compound & space group & case & experimental value & functional & remark & effective mass of electrons [m₀] \\
\hline
CrMoO6 & P2_1/m & - & - & DFT-PBE & - & 1.65 \\
Zr3Si3N8 & R3 & - & - & TASK & - & 0.94 \\
CaPbF4 & P4/nmm & - & - & DFT (LDA) & - & 0.64 \\
LiNbO3-type nickel titanate & - & - & - & DFT-PBEsol & doubtful & 3.15 \\
ScAlN2 & R-3m & +3.6% biaxial strain in the (10-10) plane & - & DFT-PBE & doubtful & 0.42 \\
edgarbaileyite (Hg6Si2O7) & - & uniaxial strain ε = -1.6% along [100] & - & DFT (LDA) & - & 0.68 \\
Ba2HfZrO6 & P4/mmm & under 6 GPa & - & GLLB-SC & doubtful: the result may have an error that comes from the set-up or the analysis & 0.55 \\
HfZrS4 & P-3m1 & uniaxial strain ε = -4.5% along [1-100] & - & DFT (LDA) & - & 0.41 \\
LaAlTa2Se8 & C2 & - & - & DFT-PBE & doubtful: the gap is so narrow that the bands may be inverted & 0.89 \\
Pb2ZrTiO6 (PZT 50/50) & Pmm2 & (001) plane strained biaxially by -0.5% & - & LDA+U & - & 0.32 \\
ZrPtGe & F-43m & - & - & DFT-PBE & - & 1.13 \\
InAlSb2 & P-4m2 & - & - & revTPSS & - & 0.05 \\
InGa2AlO6 & R3 & (0001) plane strained biaxially by -1.5% & - & DFT-PBE & - & 0.25 \\
Al2GeSiO7 & Cm & - & - & DFT-PBEsol & - & 0.44 \\
LuScSi2O7 & C2 & +3.6% biaxial strain in the (100) plane & - & optB88-vdW & - & 2.60 \\
BaSrTiSnO6 & Pmmm & (100) plane strained biaxially by +1.2% & - & DFT (LDA) & - & 0.40 \\
SiP & - & sheet & - & DFT-r2SCAN & doubtful & 0.26 \\
Ga4AlP5 & Imm2 & (001) plane strained biaxially by -3.6% & - & revPBE+D3(BJ) & doubtful: differences from other cells or methods may come from unequal k-meshes, smearings or other settings & 0.31 \\
Mg2ScNbO6 & P4/mmm & - & - & GLLB-SC & - & 0.55 \\
Cd3In2SiO8 & Cm & - & - & DFT-r2SCAN & - & 0.18 \\
defect chalcopyrite zinc gallium selenide & I-4 & (001) plane strained biaxially by -1% & - & DFT-r2SCAN & - & 0.17 \\
Zn4InGaO7 & P6_3/mmc & - & - & DFT-PBE & - & 0.17 \\
LaLuAl2O6 & Imm2 & (100) plane strained biaxially by -1% & - & DFT-PBEsol & - & 0.81 \\
B1 zinc oxide & - & +1.6% (001) biaxial strain, out-of-plane dimension fixed & unstrained ZnO (wurtzite, P63mc): electron mass 0.28 m_e (isotropic) & DFT-PBEsol & - & 0.17 \\
vacancy-ordered double perovskite cesium hexachlorostannate & Fm-3m & - & - & DFT-PBE & - & 0.68 \\
W2Se3S & Cm & +3% biaxial strain in the (100) plane & - & r2SCAN+rVV10 & doubtful & 0.44 \\
Na5AgF6 & P2/m & ε = +2.4% along [100], all other strain components zero & - & PBE+D3 & - & 0.70 \\
BaPbTi2O6 & Pmm2 & - & - & PW91 & doubtful & 0.68 \\
GaBAs2 & P-4m2 & - & - & TASK & - & 0.24 \\
CaMgBiF & P4/nmm & - & - & optB88-vdW & - & 0.68 \\
CrO3 (chromium trioxide) & Ama2 & ε = +3% along [100], all other strain components zero & - & r2SCAN+D3(BJ) & doubtful & 4.63 \\
Y2O3 & P-421c & - & - & TPSS & - & 0.51 \\